Simulation summary

At the BEEF-vdW, on RPBE's structures level, a (010)-oriented surface of Co2GeMn [Cmcm] shows an adsorption energy ΔE_H calculated with the BEEF-vdW functional of -0.66 eV, an adsorption energy ΔE_N calculated with the BEEF-vdW functional of -0.97 eV and a hydrogen adsorption energy minus nitrogen adsorption energy with the BEEF-vdW functional of 0.31 eV.

According to BEEF-vdW, on RPBE's structures, the (100) surface of Pt6Al3Ge2Si [P21] has an adsorption energy ΔE_H calculated with the BEEF-vdW functional of -0.16 eV, a ΔE_CO* (BEEF-vdW) of -0.65 eV and a ΔΔE_ads(H − CO) from DFT with BEEF-vdW of 0.48 eV.